r2SCAN predicts that a N atom occupying an O lattice site (N_O) (next to 1 Fe) in orthorhombic K2NaFeO3 (#67) (1 in 12) (remark: doubtful) has a calculated maximum gap around the Fermi energy of 0.868 eV.